Calculated properties

SevenNet-l3i5 (machine-learned potential) predicts that CaMg2N2 (P-3m1) has a lowest zone-centre optic mode frequency (negative when imaginary) of 187.9 cm^-1.

GGA-PBE predicts that AgLiO (F4̄3m, #216) has a lowest zone-centre optic mode frequency (negative when imaginary) of -63.34 cm^-1.

GFN1-xTB (tight binding) predicts that N₄PbSi₂ (Cc, #9) has a lowest zone-centre optic mode frequency (negative when imaginary) of 79.64 cm^-1.

optB88-vdW gives B2NP (R3m) a lowest zone-centre optic mode frequency (negative when imaginary) of 307.9 cm^-1.

GGA-PBE gives an isolated sheet of MoSeTe (ε = +3% along the shortest lattice translation, zero transverse strain) a lowest zone-centre optic mode frequency (negative when imaginary) of 131.6 cm^-1.

PET-OMat-S (machine-learned potential) predicts that B₂FePd (I4̄m2, #119) has a lowest zone-centre optic mode frequency (negative when imaginary) of 110.9 cm^-1.

PET-OMat-S (machine-learned potential) predicts that VNb2MoSi8 (P4/mmm) has a lowest zone-centre optic mode frequency (negative when imaginary) of 103.7 cm^-1.

GGA-PBEsol gives L12 Ni₃Pd a lowest zone-centre optic mode frequency (negative when imaginary) of 170.6 cm^-1.